Computed values

low-density amorphous structure of InGaZnO<sub>4</sub> at 4.75 grams per cubic centimetre, O atom (bonded to 1 In and 3 Zn at 1.90 to 2.13 Å), pristine, quenched model 2 / HSE06 on r²SCAN geometries (remark: such values missed their lab check; a learned potential made the glass) / nuclear quadrupole coupling constant C_Q of ¹⁷O: 3.03 MHz
amorphous In-Ga-Zn-O (In:Ga:Zn = 5:1:3), O atom (bonded to 4 In; to 3 In without the defect; 3.57 Å from the defect) at an O vacancy holding two H (charge +2; as one H on metal and a hydroxyl; the missing O was bonded to 3 In and 1 Ga; nearest metals Ga at 1.8 Å, In at 2.3 Å, In at 2.3 Å, In at 2.3 Å and In at 3.5 Å) / r2SCAN meta-GGA (remark: such values missed their lab check; a learned potential made the glass) / nuclear quadrupole coupling constant C_Q of ¹⁷O: 4.00 MHz / EFG asymmetry parameter η: 0.41
amorphous In-Ga-Zn oxide (In:Ga:Zn = 1:3:2), O atom (bonded to 2 Ga and 2 Zn; 3.49 Å from the defect) at an O vacancy (charge +2; the missing O was bonded to 2 In and 1 Zn; nearest metals In at 2.2 Å, In at 2.5 Å, Zn at 2.7 Å, Ga at 3.4 Å and Ga at 3.5 Å) / LAK on r²SCAN geometries (remark: such values missed their lab check; a learned potential made the glass; includes a lasting rearrangement of the glass) / nuclear quadrupole coupling constant C_Q of ¹⁷O: -2.26 MHz
amorphous In-Ga-Zn-O (In:Ga:Zn = 3:1:2), O atom (bonded to 2 In, 1 Ga and 1 Zn; 2.97 Å from the defect) at an O vacancy holding one H (charge +1; as H on metal; the missing O was bonded to 2 In and 2 Zn; nearest metals Zn at 1.9 Å, In at 2.1 Å, In at 2.9 Å, Zn at 3.1 Å and Ga at 3.1 Å) / LAK on r²SCAN geometries (remark: such values missed their lab check; a learned potential made the glass) / nuclear quadrupole coupling constant C_Q of ¹⁷O: 1.41 MHz